| Formula | System | Functional | Remark | Thermodynamic energy threshold E$_{thr}$ at 0 K [eV] |
|---|---|---|---|---|
| gas-phase ion-pair formation e⁻ + Se(OEt)2 → Se(OEt)⁻ + OEt⁺ (rearranged) + e⁻ | - | r2SCAN-D4//ωB97X-D3(BJ) | not checked against measurements | 6.90 |
| the gas-phase dissociative ionization e⁻ + MoO2(NH2)2 → MoO(NH2)2 + O⁺ + 2 e⁻ | - | PBE0-D3(BJ)//ωB97X-D3(BJ) | not checked against measurements; a ground state's spin is unsure | 20.51 |
| ion-pair dissociation of gaseous SeBr into Se⁺ and Br⁻ by electron impact | - | B2GP-PLYP-D3(BJ)//ωB97X-D3(BJ) | not checked against measurements | 8.64 |
| dipolar dissociation (DD) channel e⁻ + GeF(NH$_2$) → F⁻ + [Ge(NH$_2$)]⁺ + e⁻ (gas phase) | - | ωB97M-V//ωB97X-D3(BJ) | not checked against measurements | 8.94 |
| gas-phase electron–AsOF collision process yielding the AsF⁺ fragment ion, a neutral O atom and 2 free electrons | - | B2GP-PLYP-D3(BJ)//ωB97X-D3(BJ) | not checked against measurements | 14.81 |
| the gas-phase dissociative ionization e⁻ + Ru(allyl)Br(CO)2 → Ru(allyl)Br(CO)⁺ + CO + 2 e⁻ | - | r2SCAN-D4//ωB97X-D3(BJ) | not checked against measurements | 9.54 |
| gas-phase dissociative ionization e⁻ + HfCl(OMe)2 → HfCl(OMe)⁺ + OCH3 + 2 e⁻ | - | ωB97M-V//ωB97X-D3(BJ) | not checked against measurements | 11.87 |
| gas-phase dissociative electron attachment e⁻ + C7F8 → C7F7⁻ (SMILES F[C](F)c1c(F)c(F)c(F)c(F)c1F) + F | parent molecule: octafluorotoluene | B2GP-PLYP-D3(BJ)//ωB97X-D3(BJ) | not checked against measurements | 3.28 |
| the gas-phase dissociative electron attachment e⁻ + Co(CO)(NO)(N2) → Co(CO)(N2) + NO⁻ | - | PBE0-D3(BJ)//ωB97X-D3(BJ) | not checked against measurements; the double hybrid and the other functionals disagree | 1.49 |
| gas-phase dissociative ionization e⁻ + GaMe2Br → GaMe2⁺ + Br + 2 e⁻ | - | ωB97M-V//ωB97X-D3(BJ) | not checked against measurements | 9.94 |
| gas-phase electron-impact dissociative ionization TaCl$_5$(OH$_2$) + e⁻ → H$_2$O⁺ + TaCl$_5$ + 2e⁻ | - | ωB97M-V//ωB97X-D3(BJ) | not checked against measurements | 13.23 |
| gas-phase electron-impact dissociative ionization MgI + e⁻ → Mg⁺ + I + 2e⁻ | - | CCSD(T)//ωB97X-D3(BJ) | not checked against measurements | 9.47 |